DFT results

formula & space group & case & method & remark & specific surface energy [J/m^2] \\
\hline
orthorhombic titanium vanadium carbide (Ti$_2$VC$_3$) & Immm, No. 71 & (001) slab, 9.0 Å film & DFT-LDA & doubtful: it includes the strain energy of another functional's geometry & 4.1 \\
trigonal aluminum gallium nitride (AlGaN$_2$) & P3m1, No. 156 & (11$\bar{2}$0) slab, 6.3 Å film & GGA-PBE & doubtful: it includes the strain energy of another functional's geometry & 2.0 \\
monoclinic indium aluminum phosphide (In$_2$AlP$_3$) & Cc, No. 9 & (010) slab, 3.5 Å film & r²SCAN & - & 0.6 \\
orthorhombic Si$_2$CGe(110) surface & Pmn2$_1$, No. 31 & 9.2 Å film & PET-OMat-S (machine-learned potential) & - & 1.4 \\